We ran r2SCAN meta-GGA on NaGaI4 (No. 82) (remark: doubtful) and found that its harmonic mean of the directional hole effective masses is 1.186 mₑ.

We ran SG4 on BeZnCd4S6 (No. 8) and found that its harmonic mean of the directional hole effective masses is 0.414 mₑ.

When Rb2AsI5 (I4mm) is calculated with PBEsol+D3(BJ) (remark: doubtful), the harmonic mean of the directional hole effective masses is 1.268 mₑ.

We ran DFT (PBEsol) on ordered Na0.5Li1.5O (No. 115) (remark: doubtful) and found that its harmonic mean of the directional hole effective masses is 1.605 mₑ.

We ran r2SCAN meta-GGA on K2PdPt2Te4 (No. 69) and found that its harmonic mean of the directional hole effective masses is 0.534 mₑ.

When Ag4Ge2S4TeSe (No. 8) is calculated with r2SCAN meta-GGA (remark: doubtful), the harmonic mean of the directional hole effective masses is 0.275 mₑ.

We ran r2SCAN meta-GGA on SnTiO3 (No. 11) and found that its harmonic mean of the directional hole effective masses is 1.264 mₑ.

When Cd2Mg3ZnSe6 (No. 1) is calculated with r2SCAN meta-GGA, the harmonic mean of the directional hole effective masses is 0.475 mₑ, the modulus of rigidity (Hill average) is 18.19 GPa, the E_VRH is 48.90 GPa, the Poisson's ratio (Hill) is 0.344 and the polycrystalline longitudinal sound velocity is 4.181 km/s.

We ran mBEEF on PdNiCl6 (No. 148) (remark: not the ground state) and found that its harmonic mean of the directional hole effective masses is 2.640 mₑ and its largest local magnetic moment (spin contribution) is 1.506 μ_B.

We ran TM on MgBeSn2As4 (No. 82) and found that its harmonic mean of the directional hole effective masses is 0.168 mₑ.

We ran optB86b-vdW on MgPb2Ge2S5 (No. 160) (remark: doubtful: the gap is so narrow that the bands may be inverted) and found that its harmonic mean of the directional hole effective masses is 0.181 mₑ.

When LiNbRhIn (F-43m) is calculated with WC, the harmonic mean of the directional hole effective masses is 0.291 mₑ.

We ran TASK on NaBaAgSnTe4 (No. 82) and found that its harmonic mean of the directional hole effective masses is 1.506 mₑ.

When CsRbNa2Ti2O6 (No. 38) is calculated with r2SCAN meta-GGA (remark: doubtful), the harmonic mean of the directional hole effective masses is 2.011 mₑ.

We ran TASK on Rb2LaYO4 (P2/m) and found that its harmonic mean of the directional hole effective masses is 1.185 mₑ.

When ZnHfN2 (No. 122) is calculated with MVS (remark: doubtful), the harmonic mean of the directional hole effective masses is 1.130 mₑ.